Simulation summary

gas-phase dissociative ionization e⁻ + GeH2(NCMe) → GeH2⁺ (as loosely held pieces) + MeCN + 2 e⁻, NCMe: acetonitrile / ωB97M-V//ωB97X-D3(BJ) (remark: not checked against measurements) / thermochemical threshold energy at 0 K: 9.37 eV
gaseous Rh(NMe2)2⁺, singlet, cation of: bis(dimethylamido)rhodium / r²SCAN-D4//ωB97X-D3(BJ) (remark: a ground state's spin is unsure) / electronic energy of the triplet relative to the singlet: 0.02 eV / electronic energy of the quintet relative to the singlet: 0.41 eV